First-principles data

Formula, Symmetry, Theory, Remark, Formation energy from the elements [eV atom⁻¹], experiment
WCs2O2F4, "C2/m, monoclinic", r²SCAN+D3(BJ)-ATM, -, -2.8, -
SnCdPb2S4, "Pmm2, orthorhombic", BEEF-vdW, -, -0.6, -
WVS3Se, "P3m1, trigonal", r²SCAN+rVV10, doubtful: it includes the strain energy of another functional's geometry, -1.0, -
Ti2PbSnO6, "P4mm, tetragonal", DFT-LDA, doubtful: it relaxed to a cell whose proportions differ from the given one's by over 8%, -2.7, -
Ti2TaBi, P4/mmm, TPSS, -, -0.1, -
IrCsS2, "R-3m, rhombohedral", SOGGA, -, -0.7, -
Al4Cu2NiCoPt2, "Cm, monoclinic", WC, doubtful: it includes the strain energy of another functional's geometry, -0.5, -
HfNa2SO6, "R-3, rhombohedral", HSE06 hybrid DFT, -, -1.9, -
Sn2CuAuNi4, "Amm2, orthorhombic", DFT-LDA, -, -0.2, -
AlZnBS4, "I-4, tetragonal", RPA@r²SCAN, -, -1.0, -
Ba4TeSe3, R-3m, r2SCAN meta-GGA, -, -2.3, -
AlTiSc2C, "P4/mmm, tetragonal", rev-vdW-DF2, doubtful: it includes the strain energy of another functional's geometry, -0.6, -
GaAg2Ca3, "P4/mmm, tetragonal", r²SCAN+SOC, -, -0.4, -
RhBaAsO6, "P312, trigonal", optPBE-vdW, -, -1.6, -
V4TaCN4, "P3m1, trigonal", HSE06 hybrid DFT, doubtful: it includes the strain energy of another functional's geometry, -1.0, -
Al2In3P4Sb, "R3m, rhombohedral", vdW-DF2, -, -0.3, -
Mg3CaH4N4, "P2, monoclinic", r2SCAN meta-GGA, -, -0.7, -
InAlAsSb, P2221, r2SCAN meta-GGA, -, -0.3, -
chalcopyrite CuBSe2, "I-42d, tetragonal", DFT (PBEsol), -, -0.1, -
Al5PtNbTi, "Pmm2, orthorhombic", r²SCAN+rVV10, -, -0.6, -
BeCdO2, Pmn21, DFT (PBEsol), -, -1.8, -
In2LaO4I, "P4/mmm, tetragonal", mBEEF, -, -2.0, -
Al3In5P5As3, "P3m1, trigonal", r2SCAN meta-GGA, -, -0.5, -
ZrPt2Ag, P4/mmm, HSE06 hybrid DFT, -, -0.9, -
Ni4Ta, "I4/m, tetragonal", MACE-MPA-0 (machine-learned potential), -, -0.3, -
CuCa2Si, "Amm2, orthorhombic", rev-vdW-DF2, -, -0.3, -
WC-type tantalum monocarbide, -, OFR2, -, -0.3, TaC (Fm-3m): formation enthalpy = -34.1 kcal/mol (298.15 K)
Pb5Si3, "Cm, monoclinic", DFT (PBEsol), -, 0.4, -
InNiMg, "I4mm, tetragonal", RPA@r²SCAN, -, -0.1, -
TaV3C4, Pm-3m, r²SCAN+rVV10, doubtful: it includes the strain energy of another functional's geometry, -0.6, -
FeTiB2, "Amm2, orthorhombic", MS-B86bl, -, -0.6, -
AlInLi2Se4, "I-4, tetragonal", r2SCAN meta-GGA, -, -1.2, -